Calculations on O3-NaTiO2 (R-3m) with r2SCAN, for the best-conducting or the mean polarisation yield an Epl of the lowest plasmon mode (best-conducting or average polarization) of 2.00 eV.

Calculations on Ba₅Bi₆O₁₈ (C2/c, No. 15) with r2SCAN, for the best-conducting or the mean polarisation yield an Epl of the lowest plasmon mode (best-conducting or average polarization) of 1.74 eV.

With r2SCAN, for the best-conducting or the mean polarisation, we obtain for Nb₂ON₂F (Fmmm, No. 69) an Epl of the lowest plasmon mode (best-conducting or average polarization) of 1.65 eV.

Calculations on cubic perovskite BaNbO₃ with r2SCAN, for the best-conducting or the mean polarisation yield an Epl of the lowest plasmon mode (best-conducting or average polarization) of 2.12 eV.

Calculations on perovskite CaNbO₃ (wavelength: 633, thickness: 10) with r2SCAN, for the best-conducting or the mean polarisation yield an Epl of the lowest plasmon mode (best-conducting or average polarization) of 2.11 eV.

Calculations on Li₁₂Mg₅Al₁₂ (I-43m, No. 217) with r2SCAN, for the best-conducting or the mean polarisation (remark: above a zero of ε1 at 1.16 eV that is too damped to count) yield an Epl of the lowest plasmon mode (best-conducting or average polarization) of 12.61 eV.

Calculations on Sc₅HfTi₂N₈ (P2/m, No. 10) with r2SCAN, for the best-conducting or the mean polarisation yield an Epl of the lowest plasmon mode (best-conducting or average polarization) of 1.94 eV.

Calculations on YMg₃Hf₁₂C₄N₁₂ (Fmm2, No. 42) with r2SCAN, for the best-conducting or the mean polarisation (remark: above a zero of ε1 at 1.97 eV that is too damped to count) yield an Epl of the lowest plasmon mode (best-conducting or average polarization) of 20.15 eV.

Calculations on Al₃CrZr₂₄N₃₂ (Pm-3m, No. 221) (wavelength: 555, thickness: 200) with r2SCAN, for the best-conducting or the mean polarisation yield an Epl of the lowest plasmon mode (best-conducting or average polarization) of 1.94 eV.

With r2SCAN, for the best-conducting or the mean polarisation, we obtain for MgSc₃CrZr₃N₈ (P2/m, No. 10) an Epl of the lowest plasmon mode (best-conducting or average polarization) of 1.69 eV.

With r2SCAN, for the best-conducting or the mean polarisation, we obtain for La4ON2 (R-3m) (remark: above a zero of ε1 at 2.31 eV that is too damped to count) an Epl of the lowest plasmon mode (best-conducting or average polarization) of 12.32 eV.

With r2SCAN, for the best-conducting or the mean polarisation, we obtain for Ca₂Al₃ (Cmcm, No. 63) (remark: above a zero of ε1 at 4.62 eV that is too damped to count) an Epl of the lowest plasmon mode (best-conducting or average polarization) of 12.66 eV.